Simulation summary

Task: estimate the PET-OMat-S (machine-learned potential) result for Cs2AsBr5 (space group I4mm, No. 107).
Answer: mean atomic volume 43.1 Å3/atom

Q: What does rev-vdW-DF2 give for VRuCoSi3 (space group R3m) (at 6 GPa)?
A: The mean atomic volume is 13.8 Å3/atom.

Task: estimate the optB86b-vdW result for NbWB (space group Cmcm, No. 63).
Answer: mean atomic volume 12.9 Å3/atom

Q: What does BLYP give for ScIrNiIn (space group F-43m)?
A: The mean atomic volume is 17.0 Å3/atom.

Q: What does r²SCAN give for SrHgSn (space group P63mc) (-1% uniaxial strain along [0001])?
A: The mean atomic volume is 29.1 Å3/atom.

Task: estimate the PBEsol result for ordered InTe0.5Se0.5 (space group Ima2, No. 46).
Answer: mean atomic volume 28.6 Å3/atom

Q: What does r²SCAN give for LiZn3 (space group P6_3/mmc, No. 194)?
A: The mean atomic volume is 13.8 Å3/atom.

Task: estimate the mBEEF result for CaScPt2Al (space group I-4m2, No. 119).
Answer: mean atomic volume 20.4 Å3/atom